{"formula": "cerium phosphide", "sg": "#221", "xc": "r²SCAN", "avg. Bader vol. (Ce) [Å3]": 20.0, "avg. Bader vol. (P) [Å3]": 24.6}
{"formula": "Al₃Pd₂Sm", "sg": "#191", "xc": "r²SCAN", "avg. Bader vol. (Sm) [Å3]": 18.8, "avg. Bader vol. (Pd) [Å3]": 25.4, "avg. Bader vol. (Al) [Å3]": 12.4}
{"formula": "AgBiPt", "sg": "#216", "xc": "r²SCAN", "avg. Bader vol. (Pt) [Å3]": 23.0, "avg. Bader vol. (Ag) [Å3]": 20.1, "avg. Bader vol. (Bi) [Å3]": 24.7}
{"formula": "AgCl₆Pb₂Tl", "sg": "#146", "xc": "r2SCAN+rVV10", "avg. Bader vol. (Tl) [Å3]": 32.9, "avg. Bader vol. (Ag) [Å3]": 21.1, "avg. Bader vol. (Pb) [Å3]": 24.9, "avg. Bader vol. (Cl) [Å3]": 32.1}